First-principles data

When MgZn<sub>2</sub>F<sub>6</sub> (P-31m) is calculated with CHGNet 0.3.0 (machine-learned potential), the bulk elastic modulus is 92 GPa.